## Al-substituted rutile TiO₂ (16-f.u. supercell, 2 Al_Ti, 1 oxygen vacancy), lowest arrangement found, (001) film at 0% biaxial strain, space group Fmm2
DFT-LDA results
remark: not checked against measurements
strain energy referenced to the fully relaxed, stress-free cell: 0.0 meV per formula unit
in-plane stress (σ_xx + σ_yy)/2 (tensile positive): 0.0 GPa